First-principles data

rev-vdW-DF2 predicts that an ordered monolayer of the phosphonic acid C11H25O4P (R-PO(OH)2 → RPO3H* + ½ H2, R = 11-hydroxyundecyl) on (111) face of bare silver (3.47 molecules/nm², 1 per cell) (remark: not checked against measurements) has an average reaction energy per adsorbate (uncoated surface and gas as reference, negative = favourable) of -1.97 eV, a monolayer formation energy per unit area from the uncoated surface and the gas (negative if favourable) of -6.9 eV/nm² and a work function Φ of the uncoated substrate of 4.81 eV. DFT-HSE06 predicts that Zn-on-Si substitutional defect near the amorphous SiO₂/amorphous InGaZnO₄ heterointerface (distance to interface 2 = 0.5 Å, in a-SiO₂, O coordination number 4) (remark: one site in one model; includes a wider rearrangement of the stack; involves a charge at which the stack's own anions bond to each other; not converged with the cell's size; this method missed its lab check) has a 0/-1 CTL referenced to the VBM of amorphous InGaZnO₄ of 1.11 eV, a thermodynamic transition level (0/-1), energy below the conduction band minimum of amorphous InGaZnO₄ of 1.52 eV, a 0/-1 CTL referenced to the VBM of amorphous SiO₂ of 2.23 eV and a thermodynamic transition level (0/-1), energy below the conduction band minimum of amorphous SiO₂ of 5.24 eV. r²SCAN on HSE06 geometries predicts that N replacing O paired with Mg replacing Zr (N_O–Mg_Zr) in baddeleyite (ZrO₂) (charge +2, spin 1/2, on the O site with 3 Zr at a mean 2.09 Å, about C1 symmetry, nucleus: Zr with 6 O at 2.00 to 2.30 Å and 1 N at 2.63 Å, 2.63 Å from the atom with the most spin) has a ⁹¹Zr quadrupole coupling constant CQ of 55.4 MHz and a net unpaired spin inside the atomic Voronoi polyhedron of 0.028 electrons. PBEsol on HSE06 geometries predicts that B on Si's site next to Be on Si's site in 4H-SiC (space group P63mc) (4H polytype, charge 0, spin 1/2, on the hexagonal site of Si and the hexagonal site of Si, about C1 symmetry, nucleus: Si with 4 C at 1.86 to 1.93 Å, 1.86 Å from the atom with the most spin) (remark: the cell is far too small for this state) has a net unpaired spin inside the atomic Voronoi polyhedron of 0.003 electrons. DFT-HSE06 gives interstitial H near the interface of SiO2 on relaxed Si0.25Ge0.75(001) (2.8 Å deep in the amorphous SiO₂ measured from interface #2, number of bonds: 1 to Ge for charge +1 e, 1 to H for charge -1 e) (remark: one site in one model; shallow levels aren't counted; the defect moves or rebonds away from this site; its depth differs with its charge) an equilibrium charge state with EF = E_VBM of Si₀.₂₅Ge₀.₇₅ of 1 e and a stable charge q at the Si₀.₂₅Ge₀.₇₅ conduction-band edge Fermi level position of -1 e. r²SCAN ΔSCF on r²SCAN+rVV10 geometries gives a surface Cu atom (bonded to 2 O; 0.7 Å below the adsorbate-free surface's top heavy atom) beside reacted SiHMe3 (split into C3H9Si (on O) and OH (with O from the slab, with no bond to the surface)) on pristine Cu₂O (111) facet (areal coverage of 0.81 per square nanometer) (remark: its lab check passed, but had no case like this; another termination may be more stable; the surface is metastable, as it has a lower form; includes a rearrangement of the slab; its calibration, in a metal, may not carry over; other products may be lower; less sure for a transition metal in a compound) an EB(Cu 2p3/2) (adsorbate-free surface E_vac = 0, calibrated to one experimental line) of 937.73 eV. optB88-vdW//rev-vdW-DF2 gives the reaction Ti(CH3)Cl3* → Ti(CH3)Cl2* + Cl* on Si-terminated C54-TiSi2(111) precovered with 8.8 CH3 per nm² (1.36 nm² cell) (remark: the same calculation in rev-vdW-DF2 missed its lab check on clean surfaces' barriers; the barrier may be too high, as the path starts above the reactants' lowest state; the surface itself rearranges; the layer rearranges into a higher form than its reference, and a lower one may exist; may include a further rebuilding of the surface; it binds differently on the clean surface) a ΔΔE_TS (covered − clean, each vs. gas phase) of 1.92 eV. DFT-PBEsol predicts that the band of the symmetric C-H stretch of CH3 bonded to Si (3 modes per cell) at the reacting site after the step SiMe3(NMe2) → SiMe3* + NMe2* on pristine GaAs(110) (cell area 1.4 nm²) (remark: not checked against measurements; the product may have lower forms) has a surface-normal component of the infrared intensity per cell of 2.6 km/mol. binary-encounter-Bethe (BEB) theory on G0W0 levels//ωB97X-D3(BJ) gives gaseous Rh(dmae)2 (name: bis(2-dimethylaminoethoxo)rhodium) (remark: not checked against measurements) a k_ion (Maxwellian electrons, kBT = 2 eV) of 2.3e-15 m³/s, a k_ion (Maxwellian electrons, kBT = 3 eV) of 1.3e-14 m³/s, a k_ion (Maxwellian electrons, kBT = 5 eV) of 6.7e-14 m³/s and a k_ion (Maxwellian electrons, kBT = 10 eV) of 3e-13 m³/s. LAK on r²SCAN geometries predicts that an In atom (bonded to 5 O; 2.55 Å from the defect) at an O vacancy holding one H (charge +1; as H on metal; the missing O was bonded to 3 Ga; nearest metals Ga at 1.6 Å, Ga at 2.8 Å, Ga at 2.9 Å, In at 3.1 Å and Ga at 3.5 Å) in amorphous indium gallium oxide with an atomic In:Ga ratio of 1:2 (remark: such values missed their lab check, which had only other elements; a learned potential made the glass) has a ¹¹⁵In quadrupole coupling C_Q (eQV_zz/h) of 332 MHz. DFT-r2SCAN gives N replacing O paired with Ba replacing Hf (N_O–Ba_Hf) in monoclinic HfO₂ (space group P2₁/c, no. 14) (-1 charge state, on the oxygen site with 3 hafnium neighbors between 2.04 and 2.14 Å) a Bader partial charge q on one oxygen atom lying 3.2 Å from the defect center of -1.33 e, a Bader partial charge q on one oxygen atom lying 3.3 Å from the defect center of -1.33 e, a Bader partial charge q on one oxygen atom lying 3.4 Å from the defect center of -1.36 e, a Bader partial charge q on one hafnium atom lying 3.4 Å from the defect center of 2.64 e and a 2-atom average of the O net atomic charge (Bader) at 4.0 Å from the defect center of -1.34 e. optB88-vdW//rev-vdW-DF2 gives the decomposition of surface-bound SiClF₂ to surface-bound SiClF and F on Si-terminated ZrSi₂(021) (c < a < b) (remark: not checked against measurements) a ΔrE for separately adsorbed species of 0.00 eV. HSE06+rVV10 on r²SCAN+rVV10 geometries predicts that free-standing defect-free h-BN monolayer with one Ta adatom, at 2% biaxial tensile strain (remark: the same calculation in r2SCAN+rVV10 missed its lab check) has an Eb at the lowest-energy site, relative to the free atom (positive = bound) of 0.82 eV and an energy at the penetration transition state, referenced to the free atom of 2.99 eV. PBEsol on HSE06 geometries predicts that Tc on C's site in C (space group Fd-3m) (charge +1, spin 1, about Td symmetry, nucleus: C with 4 C at 1.54 to 1.56 Å, 2.96 Å from the atom with the most spin, mean of 12 alike) has a carbon-13 contact hyperfine coupling of -0.71 MHz, a b(¹³C) (where A∥ = a + 2b) of 0.66 MHz and a net unpaired spin inside the atomic Voronoi polyhedron of 0.001 electrons. r²SCAN+rVV10//rev-vdW-DF2 gives AlClI₃ adsorbed on the Al-terminated NiAl(100) surface (remark: the same calculation in rev-vdW-DF2 missed its lab check; an adsorbate has partly split; some starts fell apart, so it may be short-lived) a ΔEf [Al(s), HCl(g), HI(g), H₂(g) reference] of -8.28 eV. DFT-r2SCAN gives an O atom (bonded to 1 In and 3 Zn; 3.86 Å from the defect) at an O vacancy (charge 0; the missing O was bonded to 1 In and 2 Zn; nearest metals Zn at 1.2 Å, In at 1.8 Å, Zn at 2.5 Å, Zn at 3.3 Å and Zn at 3.3 Å) in a-In–Ga–Zn–O with cation ratio In:Ga:Zn = 2:1:3 (remark: such values missed their lab check; a learned potential made the glass) a ¹⁷O QCC (C_Q) of -2.92 MHz and a η (EFG) of 0.76. rev-vdW-DF2 predicts that SiH₃N(C(CH₃)(NCH(CH₃)₂))(CH(CH₃)₂)(ads) on CoSi₂(110) with Co/Si surface termination (remark: a lower, chelated state may have been missed; some starts fell apart, so it may be short-lived) has a minimum adsorbate–surface C–Co distance of 2.05 Å, a minimum adsorbate–surface N–Si distance of 1.78 Å and a minimum adsorbate–surface N–Co distance of 2.10 Å. r²SCAN on r²SCAN+rVV10 geometries gives a C atom (in CH2; bonded to 2 H, and to 2 Al of the surface) of the adsorbed product of the step Me* → CH2* + H* (earlier: Me is adsorbed alone) on clean (111) surface of aluminum (areal coverage of 0.91 per square nanometer) (remark: the product may have lower forms) a ground-state q_Bader(C) of -1.45 e, a net Bader charge of the core-ionized carbon atom, core-hole charge included of -1.70 e and an extra electrons in the adsorbate's Bader volumes with the core hole relative to the ground state (overestimate of charge transfer) of 0.49. optB88-vdW//rev-vdW-DF2 gives cyclo[CH(CH₃)CH₂CH₂CH₂CH₂] adsorbed on Al-terminated D0₂₃-ZrAl₃(110) (remark: the same calculation in rev-vdW-DF2 missed its lab check) an adsorption energy ΔE_ads (exothermic negative) of -0.58 eV and a ΔE_form (ref. CH₄(g) and H₂(g)) of 3.44 eV. LAK ΔSCF on r²SCAN geometries gives an O atom (neighbours Ga at 1.83 Å (which has 4 O), Ga at 1.91 Å (5 O), Zn at 1.91 Å (4 O); 1.79 Å from the defect) at an O vacancy (charge +2; the missing O was bonded to 1 In, 1 Ga and 1 Zn; nearest metals Zn at 1.7 Å, Ga at 1.9 Å, In at 2.3 Å, Ga at 3.5 Å and Ga at 3.8 Å) in a-In–Ga–Zn–O with cation ratio In:Ga:Zn = 2:3:1 (remark: not checked against measurements; a learned potential made the glass; without the cell's charged background, about 0.2 eV higher per unit of positive charge) a XPS chemical shift ΔEb of the O 1s level relative to its mean in the defect-free film of 0.52 eV. rev-vdW-DF2 predicts that Si-terminated TaSi₂(101̄2) with one Ta atom 4.2 Å below the surface replaced by Nb (remark: this method missed its lab check on pure metals) has a substitutional energy of Nb at the Ta site (μ_Nb and μ_Ta from the pure solids) of -0.23 eV. ωB97X-D3(BJ) predicts that the transition state of the gas-phase silylation Ni(CH2CHCH2)Cp + Si2Cl6 → Ni(SiCl3)Cp + SiCl3CH2CHCH2 (singlet PES, step 2/2) has a r_Ni–C (bond cleaved in the reaction) of 2.12 Å, a MBO of the Ni–C bond that breaks in the reaction of 0.41, a Si···Si separation for the bond broken by the reaction of 3.46 Å, a Mayer bond index of the scissile Si–Si bond of 0.05, a separation of the nickel and silicon atoms between which the reaction forms a bond of 2.21 Å and a Ni-Si Mayer bond order (bond formed by the reaction) of 0.85. transition-state theory on r²SCAN+rVV10 gives the reaction O-H* + InMe2(dmp) → O-InMe(dmp)* + CH4 (first ligand exchange; dmp = 3-dimethylaminopropyl) on non-crystalline InGaZnO₄ bearing 6.9 surface OH groups per nm² (1.16 nm² supercell) (remark: this method missed its lab check on barriers; one patch of a glass that a learned potential made) a log10 of the first-order rate constant in s⁻¹ for barrier crossing from the adsorbed state at 100 °C of 4.2, a log10 of the first-order rate constant in s⁻¹ for barrier crossing from the adsorbed state at 200 °C of 5.9, a log10 of the first-order rate constant in s⁻¹ for barrier crossing from the adsorbed state at 300 °C of 7.0 and a log10 of the first-order rate constant in s⁻¹ for barrier crossing from the adsorbed state at 400 °C of 7.7. DFT (LDA) predicts that the Al₂Se₃/Al₂Se₃ bilayer with α-In₂Se₃-type layers, sixfold sides facing each other and stacking sequence AbBcA BaCcB (registry given bottom first, anions in caps) (remark: not checked against measurements) has a vdW gap d_vdW (atomic plane to atomic plane) of 3.133 Å, a potential step (top vacuum minus bottom vacuum) of 29.3 mV, a rigid-layer shear (C) mode frequency of 13.7 1/cm, a rigid-layer breathing mode frequency of 25.6 1/cm and a change in average atomic-site electrostatic potential from the bottom layer to the top layer of 25.6 mV.